DFT results

Calculations on Magnéli phase V5O9 [P-1, triclinic] with optB88-vdW yield a V spin moment of 1.22 μB.
Calculations on 1T-VSe2 with r2SCANh yield a V spin moment of 1.33 μB.
With RPBE, we obtain for cubic VO a V spin moment of 1.85 μB.
Calculations on VAu2 [Cmcm] with PBE yield a V spin moment of 1.93 μB.